Compound, Symmetry, System, Method, Work function [eV]
Sr2HgTaO6, P-1, (1-12) surface plane, r2SCAN+D3, 5.96
delta-ZrH2, Fm-3m, (110) surface, r2SCAN, 3.32
FePtP6, Pn-3, "(100) surface plane, no spin", r2SCAN, 4.89
D019 Ti3Al, -, (20-21) surface plane, r2SCAN, 4.10
Sc7Ti4N12, P-1, (21-2) surface, r2SCAN, 2.98
HfTiN, Cmmm, (310) surface, r2SCAN, 3.68
TiW, Fd-3m, (100) surface, PBEsol, 3.81
MgZr2N3, Immm, (150) surface plane, r2SCAN, 2.18
Th2CBr2, R-3m, (0001) surface plane, r2SCAN+rVV10, 4.13
W6Mo, R-3m, (10-10) surface, r2SCAN+D4, 4.26
Hf3TaC2N2, R-3m, (01-18) surface plane, r2SCAN, 2.65
Zr3GaO, Cmcm, (130) surface plane, r2SCAN, 3.76
CaAuGa, Pnma, (201) surface plane, r2SCAN, 3.31
LiNiGa, P-3m1, "(01-12) surface, no spin", r2SCAN, 3.94
W2ReC3, P63/mmc, (10-10) surface plane, r2SCAN, 4.95
Ti3Co2Cu2Sb4, P-4m2, "(110) surface plane, no spin", r2SCAN, 4.03